## orthorhombic PtSi
revTPSS results
density of states within about 0.2 eV of the Fermi level: 0.231 states/eV per atom

## Sn3ScSi4 (Pm-3m)
r2SCAN meta-GGA results
density of states within about 0.2 eV of the Fermi level: 0.581 states/eV per atom